monoclinic ordered CaHf0.5Zr0.5N2 (space group P2/m) was studied in DFT-r2SCAN, where its hole effective mass along the a axis equals 0.42 m_0, its m*h,b equals 0.42 m_0 and its effective hole mass along the ab-plane normal equals 0.98 m_0. orthorhombic Ag2AsO4 (space group Fddd) was studied in DFT-r2SCAN, where its total magnetic moment per atom equals 0.14 μ_B/atom.